DFT (LDA) gives rhombohedral Co5Te6 in R-3 a V/N of 18.1 A^3/atom.